Simulation summary

| Formula | Space group | System | Theory | Volume per atom [Å³/atom] |
|---|---|---|---|---|
| In₂Ga₃AlN₆ | Cm, no. 8 | +2.4% biaxial strain in the (100) plane | PBE | 13.3 |